[DFT-r2SCAN] SrZnRhSn2 (space group P4/nmm), (1 0 0)-oriented surface, 9.1 Å thick film: average nearest-neighbor distance = 2.787 Å, slab thickness d between the centres of the outermost atoms = 7.292 Å, shortest interatomic distance = 2.579 Å
[DFT-r2SCAN] Ag2TeS (space group Cmc21), (100) surface, 4.4 Å film: average nearest-neighbor distance = 2.418 Å, slab thickness d between the centres of the outermost atoms = 3.962 Å, shortest interatomic distance = 2.393 Å
[HSE06+D3] Hf3ZrS2Se6 (space group Pm), sheet, 1 layer: average nearest-neighbor distance = 2.610 Å, vertical height h between the lowest and highest atoms = 3.232 Å, a = 3.723 Å, b-axis lattice constant = 12.88 Å
[DFT-HSE06] VNbO4 (space group C2/m), (001) surface, 12.5 Å film: average nearest-neighbor distance = 1.885 Å, slab thickness d between the centres of the outermost atoms = 10.96 Å, shortest interatomic distance = 1.778 Å
[DFT-r2SCAN] Pd8Zn2As (space group Immm), (001) surface, 6.6 Å film: average nearest-neighbor distance = 2.538 Å, slab thickness d between the centres of the outermost atoms = 4.831 Å, shortest interatomic distance = 2.413 Å
[DFT-PBEsol] HfPd2Au6, (100)-oriented film, ≈12-Å-thick layer with the outermost Au substituted by Ag, indices in the ordered crystal's lattice basis: average nearest-neighbor distance = 2.806 Å, vertical height h between the lowest and highest atoms = 10.73 Å, nearest-neighbour distance from a substitution site to the rest of the slab = 2.775 Å
[DFT-r2SCAN] BaGa2Ge2 (space group Cmcm), (1 1 0)-oriented surface, 12.2 Å thick film: average nearest-neighbor distance = 2.667 Å, slab thickness d between the centres of the outermost atoms = 11.13 Å, shortest interatomic distance = 2.467 Å
[DFT-PBEsol] beryllium nitride, (10-10)-oriented film, approx. thickness 7 Å, Zn instead of the outermost Be: average nearest-neighbor distance = 1.686 Å, vertical height h between the lowest and highest atoms = 7.019 Å, nearest-neighbour distance from a substitution site to the rest of the slab = 1.865 Å
[DFT-r2SCAN] Zr2Ni2Sb (space group P4/mbm), (1 0 1)-oriented surface, 9.6 Å thick film: average nearest-neighbor distance = 2.513 Å, slab thickness d between the centres of the outermost atoms = 8.540 Å, shortest interatomic distance = 2.377 Å
[DFT-r2SCAN] CoNiCu6 (space group P3m1), (11-20) surface, 5.0 Å film: average nearest-neighbor distance = 2.403 Å, slab thickness d between the centres of the outermost atoms = 3.631 Å, shortest interatomic distance = 2.330 Å
[DFT-PBEsol] Ta4W, (100)-oriented film, approx. thickness: 7 Å, orientation: {210} (parent cubic basis), substitution: V for outermost Ta: average nearest-neighbor distance = 2.638 Å, vertical height h between the lowest and highest atoms = 5.803 Å, nearest-neighbour distance from a substitution site to the rest of the slab = 2.539 Å
[DFT-r2SCAN] orthorhombic ruthenium diboride, (1 0 0)-oriented surface, 7.1 Å thick film: average nearest-neighbor distance = 1.883 Å, slab thickness d between the centres of the outermost atoms = 5.582 Å, shortest interatomic distance = 1.713 Å